Calculated properties

A surface W atom (bonded to 10 W, and to Mo of the adsorbate; level with the adsorbate-free surface's top heavy atom) beside the adsorbed product of the step MoO2Cl2 → MoO2Cl* + Cl* on bare W(110) (coverage 0.88 per nm²) was studied in r2SCAN+rVV10 (remark: the product may have lower forms), where its length of the shortest tungsten–tungsten bond equals 2.67 angstrom, its longest W–W bond equals 3.28 angstrom and its d(W–Mo_ads) equals 2.47 angstrom.